Calculated properties

CdZnSnSe4 (No. 82) by r²SCAN => volume 27.5 Å³/atom
YPdZnGe2 (No. 119) by r²SCAN+SOC => volume 18.0 Å³/atom
AlTaO4 (Cmmm) by GGA-PBEsol => formation energy -2.95 eV/atom
In3GaSe2S2 (No. 8), at 6 GPa by r²SCAN+rVV10 => calculated band gap 0.65 eV